Calculated properties

compound & space group & case & functional & density of states within about 0.4 eV of the Fermi energy [states/eV per atom] \\
\hline
Bi₂O₂Te & I4/mmm & - & SOGGA & 0.075 \\
Pd₂Ge₃ & Pnma & - & HSE & 0.190 \\
Ti₈N₄O & P4̄m2 & - & SCAN & 0.583 \\
Sc₈Ir₄ZnIn & C2/m & - & r2SCAN-L & 0.641 \\
TiTaSi₄ & F222 & neutral antisite Ti on the Si sublattice (TiSi) (10-fold site), cell size N_atoms = 36 & GGA-PBEsol & 0.326 \\
HfTaSe₃Te & P3m1 & Sb replacing Te (SbTe), substituted fraction x = 1/4 & r2SCAN+D3(BJ) & 0.346 \\
Sc₄AuAg₂In & R3̄m & neutral Au vacancy (VAu), cell size N_atoms = 32 & GGA-PBEsol & 0.974 \\
Ti₆PdSn & Pm3̄ & W replacing Ti (WTi), substituted fraction x = 1/24 & HSE & 0.624 \\